Simulation summary

ScCo4Sn4Ge2 [I-42m] | r2SCAN | magnitude of the Co quadrupole coupling constant 35.2 MHz | highest NQR transition frequency for Co 7.52 MHz | EFG tensor eigenvalue V_zz for Sn -23.9 ×10²¹ V/m² | EFG asymmetry parameter η at the Sn site 0.26 | EFG tensor eigenvalue V_zz for Ge 17.6 ×10²¹ V/m² | EFG asymmetry parameter η at the Ge site 0.42